compound & space group & method & result \\
\hline
Fe2NbGe & Fm-3m, #225 & DFT-r2SCAN & mean Bader basin volume (Fe) 12.1 Å³; mean Bader basin volume (Nb) 13.3 Å³; mean Bader basin volume (Ge) 15.3 Å³ \\
Co2Te5 & C2/c, #15 & DFT-r2SCAN & mean Bader basin volume (Co) 12.5 Å³; mean Bader basin volume (Te) 27.6 Å³ \\
CsCuNiF5 & Imma, #74 & r2SCAN+U & mean Bader basin volume (Cs) 33.6 Å³; mean Bader basin volume (Cu) 11.9 Å³; mean Bader basin volume (Ni) 8.7 Å³; mean Bader basin volume (F) 13.9 Å³ \\
AlAmTeO6 & P-31c, #163 & DFT-r2SCAN & mean Bader basin volume (Al) 3.2 Å³; mean Bader basin volume (Am) 18.3 Å³; mean Bader basin volume (Te) 8.4 Å³; mean Bader basin volume (O) 13.8 Å³ \\
LaCe2CuN4 & Cmcm, #63 & DFT-r2SCAN & mean Bader basin volume (La) 19.9 Å³; mean Bader basin volume (Ce) 16.2 Å³; mean Bader basin volume (Cu) 11.1 Å³; mean Bader basin volume (N) 14.2 Å³ \\
Cs2S2O6 & P63mc, #186 & DFT-r2SCAN & mean Bader basin volume (Cs) 37.1 Å³; mean Bader basin volume (S) 5.5 Å³; mean Bader basin volume (O) 18.8 Å³ \\
RbHgRhF6 & P312 & DFT-r2SCAN & mean Bader basin volume (Rb) 27.4 Å³; mean Bader basin volume (Hg) 20.1 Å³; mean Bader basin volume (Rh) 12.0 Å³; mean Bader basin volume (F) 15.9 Å³ \\
Sc2Zn2In & P4/mbm & DFT-r2SCAN & mean Bader basin volume (Sc) 12.5 Å³; mean Bader basin volume (Zn) 21.9 Å³; mean Bader basin volume (In) 27.7 Å³ \\